hexagonal LiNbO2(0001) with an orthorhombic W2C(010) overlayer by r2SCAN+rVV10 (remark: this method failed a lab check: work of separation) => W_sep 1.21 J/m2
NiAl(110) bonded to baddeleyite-structured ZrO2(−111) by r2SCAN+rVV10 with HSE06 band edges => electron Schottky barrier 1.46 eV
hexagonal NbB2(0001) with a hexagonal TaS2(0001) overlayer, lattice match 3 by r2SCAN+rVV10 => W_sep 2.98 J/m2, shortest interfacial contact distance 2.44 Å, work function of TaS2 minus that of NbB2 1.43 eV
trigonal SnS2(0001) on hexagonal MoSe2(0001), lattice match 2 by r2SCAN+rVV10 with HSE06 band edges => hole barrier from SnS2 into MoSe2 -1.73 eV, electron barrier from MoSe2 into SnS2 -0.852 eV
hexagonal CdS(10-10) with a tetragonal LaOCl(001) overlayer by r2SCAN+rVV10 => W_sep 0.332 J/m2, shortest interfacial contact distance 3.30 Å, interface dipole potential -0.0138 eV
orthorhombic AlGaN2(010) [wurtzite (10-10)] with a hexagonal Ti(10-11) overlayer by r2SCAN+rVV10 => shortest interfacial contact distance 1.89 Å, interface dipole potential -0.513 eV
junction between InGaAs (In fraction 0.5625) and In0.3125Al0.1875Ga0.5As on In0.375Al0.625As(001) by HSE06 + SOC => electron barrier from In0.5625Ga0.4375As into In0.3125Al0.1875Ga0.5As 0.315 eV, hole barrier from In0.5625Ga0.4375As into In0.3125Al0.1875Ga0.5As 0.155 eV, computed bandgap of In0.5625Ga0.4375As 0.625 eV, computed bandgap of In0.3125Al0.1875Ga0.5As 1.10 eV
Pm-3m KMgF3(100) on I4/mcm SrS2(001) by r2SCAN+rVV10 with HSE06 band edges => hole barrier from KMgF3 into SrS2 -3.54 eV, electron barrier from SrS2 into KMgF3 3.88 eV
Fm-3m LiF(100) on Pna21 ZnCl2(010) by r2SCAN+rVV10 => W_sep 0.328 J/m2, shortest interfacial contact distance 2.04 Å, interface dipole potential -1.97 eV
junction between GaN and AlGaN (Al fraction 0.5625) on GaN(0001) by HSE06 + SOC => electron barrier from GaN into Al0.5625Ga0.4375N 0.648 eV, computed bandgap of GaN 3.22 eV, computed bandgap of Al0.5625Ga0.4375N 4.22 eV
cubic La2Hf2O7(110) with a cubic Cu2O(110) overlayer by r2SCAN+rVV10 => W_sep 1.33 J/m2, shortest interfacial contact distance 1.80 Å, interface dipole potential 1.45 eV
orthorhombic MoO3(100) with an orthorhombic YGe3(021) overlayer by r2SCAN+rVV10 => shortest interfacial contact distance 1.85 Å, interface dipole potential -2.02 eV